{"formula": "La3 Ni2 O8 Sr1", "sg": "Amm2", "xc": "r²SCAN+U", "remark": "has imaginary modes; without LO-TO splitting", "maximum zone-center phonon frequency (no LO-TO splitting) [1/cm]": 675}
{"formula": "Fe1 Na1 O4 P1", "sg": "Pnma", "xc": "r²SCAN+U", "remark": "has imaginary modes; without LO-TO splitting", "maximum zone-center phonon frequency (no LO-TO splitting) [1/cm]": 1089}
{"formula": "Ni1 O6 Ti1 Y2", "sg": "P2₁/c", "xc": "r²SCAN+U", "remark": "without LO-TO splitting", "maximum zone-center phonon frequency (no LO-TO splitting) [1/cm]": 699}
{"formula": "beta-MgPd₃", "xc": "r2SCAN", "remark": "without LO-TO splitting", "maximum zone-center phonon frequency (no LO-TO splitting) [1/cm]": 252}
{"formula": "Rb2Sr2(CO3)3", "sg": "I213", "xc": "r2SCAN", "remark": "without LO-TO splitting", "maximum zone-center phonon frequency (no LO-TO splitting) [1/cm]": 1503}
{"formula": "La1 O6 Sr2 Ta1", "sg": "C2/m", "xc": "r2SCAN", "remark": "has imaginary modes; without LO-TO splitting", "maximum zone-center phonon frequency (no LO-TO splitting) [1/cm]": 779}
{"formula": "Sr3GeO5", "sg": "I4cm", "xc": "r2SCAN", "remark": "without LO-TO splitting", "maximum zone-center phonon frequency (no LO-TO splitting) [1/cm]": 790}
{"formula": "InSnTe3", "sg": "C2/m", "xc": "r²SCAN+rVV10", "remark": "without LO-TO splitting", "maximum zone-center phonon frequency (no LO-TO splitting) [1/cm]": 165}